compound  space group  method  calculated band gap [eV]
Sr2Sn intermetallic  Fm-3m, #225  PBE0  1.53